Simulation summary

With r2SCAN+rVV10, we obtain for H8Mg5O9 in P-3m1 an electron density of states mass of 0.46 m_e, an effective density of conduction states at 300 K of 7.8e+18 per cm³, a distance to the next conduction band of 0.16 eV, a hole mass of 3.2 m_e, a hole density of states mass of 4.2 m_e and an effective density of valence states at 300 K of 2.1e+20 per cm³. Calculations on FeLaO6W in Pc with r2SCAN+U yield an electron density of states mass of 4.7 m_e, an effective density of conduction states at 300 K of 2.5e+20 per cm³, a distance to the next conduction band of its spin of 0.00 eV, a hole mass of 4.9 m_e, a hole density of states mass of 7.1 m_e and an effective density of valence states at 300 K of 4.8e+20 per cm³. With r2SCAN+rVV10, we obtain for Cs2PtBrCl5 in I4mm an electron density of states mass of 0.89 m_e, an effective density of conduction states at 300 K of 2.1e+19 per cm³, a distance to the next conduction band of 0.71 eV, a hole mass of 4.6 m_e, a hole density of states mass of 7.6 m_e and an effective density of valence states at 300 K of 5.2e+20 per cm³. With r2SCAN+U, we obtain for F11Hf2NaV in C2/m an electron density of states mass of 13 m_e, an effective density of conduction states at 300 K of 1.1e+21 per cm³, a distance to the next conduction band of its spin of 0.00 eV, a hole density of states mass of 31 m_e, an effective density of valence states at 300 K of 4.4e+21 per cm³ and a distance to the next valence band of its spin of 0.00 eV.